Crystal, Space group, Case, observed, Theory, Remark, Result
CrSeBr, Pmmn, "sheet, 1 layer", -, rVV10, -, electron affinity 5.67 eV
Sc₂Ru₃Al, "Cmmm, orthorhombic", "(010) facet, 6.6 Å film", -, r2SCAN meta-GGA, -, work function 4.39 eV
PdAuSnSb, P3m1, "(11-20) surface, 8.4 Å film", -, r2SCAN meta-GGA, -, mean distance to the nearest neighbour 2.695 Å; distance between the film's outermost nuclei 6.517 Å; shortest distance between two atoms 2.636 Å
indium monoantimonide-IV, "Cmcm, orthorhombic", "(110) facet, 8.7 Å film", "InSb (F-43m): work function = 4.75 eV (single crystal, (110) face, n-type)", MS1, "doubtful: the cells may differ in a second way, such as a distortion that only some of them made, so their differences needn't come from the stated change", work function 4.43 eV
In₈Te₂Se₃S₃, -, "neutral Se-on-In antisite defect (Se(In)) (site 7 of 8) in a sheet, 32-atom cell", -, r2SCAN meta-GGA, "doubtful: the cell, or its vacuum, may be too small for this result", height between the outermost atoms 5.980 Å; mean outward shift of the defect site's first shell of neighbours 0.281 Å; largest shift of a host atom 0.686 Å
In₇GaPAs₇, "P1, triclinic", -, -, optB88-vdW, -, calculated gap between filled and empty levels 0.024 eV
Ba2LaTaO6, C2/m, "S substituting for O (4-fold site), 4.17% S", -, MN15, -, calculated widest gap near the Fermi level 5.833 eV; calculated gap between filled and empty levels 5.833 eV
Ag₃Sn, "Imm2, orthorhombic", "(100) facet, 9.4 Å film", -, DFT-LDA, doubtful: it includes the strain energy of another functional's geometry, surface energy 1.05 J/m2
LaBiIn₂O₆, "Pmn2₁, orthorhombic", -, -, r2SCAN meta-GGA, -, volume 13.9 Å³/atom
Fe₉Co₂Pt, "P4/mmm, tetragonal", "neutral Pt-on-Fe antisite defect (Pt(Fe)) (next to 4 Co and 10 Fe), 24-atom cell", -, SCAN+rVV10, -, density of states within about 0.4 eV of the Fermi level 0.500 states/eV per atom; spin polarisation near the Fermi level -46.17 %; net spin moment of the cell 56.9 μB; largest spin moment on one atom 2.978 μB
trimagnesium dibismuthide, "R-3c, rhombohedral", "(0001) facet, 17.2 Å film", -, DFT (PBEsol), -, ionization potential 5.02 eV
Sc2ZrPd, P4/mmm, "neutral Sc-on-Zr antisite, 32-atom cell", -, r2SCAN meta-GGA, -, mean outward shift of the defect site's first shell of neighbours 0.030 Å; largest shift of a host atom 0.047 Å
CmPd₃, -, "(111)-oriented slab, about 7 Å thick, with Zr for the outermost Cm", -, HSE06 hybrid DFT, -, density of states within about 0.2 eV of the Fermi level 0.366 states/eV per atom; spin polarisation near the Fermi level 3.16 %; largest spin moment on one atom 6.750 μB
MoPd₁₂, "Im-3, cubic", -, -, MEAM (force field), -, bulk modulus 178 GPa
Pd₂P, "Cmc2₁, orthorhombic", -, -, HISS, -, volume 14.3 Å³/atom
Sr₂ScTaO₆, "C2/m, monoclinic", "substitutional Re impurity at the Ta site (Re(Ta)), 1 in 4", -, DD-r2SCANH, -, calculated gap between filled and empty levels 2.395 eV; net spin moment of the cell 2 μB; largest spin moment on one atom 1.104 μB
Ti₅Ru₆Al, "Immm, orthorhombic", "(001) facet, 12.9 Å film", -, HSE06 hybrid DFT, -, density of states within about 0.2 eV of the Fermi level 0.351 states/eV per atom
MgCu₂Zn₁₀, "P-1, triclinic", "substitutional Pt impurity at the Cu site (Pt(Cu)) (site 2 of 2), 1 in 4", -, DFT (PBEsol), -, substitution energy -1.13 eV
InAl₅N₃As₃, "Cm, monoclinic", -, -, HSE06 hybrid DFT, doubtful: it includes the strain energy of another functional's geometry, formation energy -0.55 eV/atom
CrRu, "Pm-3m, cubic", -, -, PBEsol+DMFT, -, largest lasting moment of a d shell in the paramagnet 1.469 μB; largest instantaneous moment of a d shell 2.477 μB; mass enhancement of the quasiparticles 2.278
GeSb₄STe₆, "P-3m1, trigonal", "substitutional Pb impurity at the Sb site (Pb(Sb)) (next to 6 Te), 1 in 12", -, r2SCAN+rVV10+SOC, doubtful: it includes the strain energy of another functional's geometry, substitution energy -0.31 eV
Y₄Pd₃Cu, "Pmm2, orthorhombic", "neutral Y vacancy (V(Y)) (next to 1 Cu and 6 Pd), 32-atom cell", -, HSE06 hybrid DFT, -, density of states within about 0.4 eV of the Fermi level 0.565 states/eV per atom
Pt₂Au₃, "R-3m, rhombohedral", "(10-11) facet, 4.9 Å film", -, r2SCAN meta-GGA, -, density of states within about 0.2 eV of the Fermi level 0.785 states/eV per atom
CdZn₂S₂Te, "P3m1, trigonal", -, -, SG4, doubtful: it includes the strain energy of another functional's geometry, formation energy -0.49 eV/atom